Simulation summary

compound  functional  shortest distance to an Ru atom at the transition state of the lowest-barrier hop [Å]  transition-state height above the clean surface's topmost atom, for the lowest-barrier hop [Å]  Bader charge at the saddle point of the lowest-barrier hop [e]  magnitude of the adatom's Hirshfeld spin moment at the transition state of the lowest-barrier hop [μB]
a single Ti adatom on Ru(0001) under 3% of biaxial compression  r2SCAN+rVV10  2.29  1.86  1.14  0.00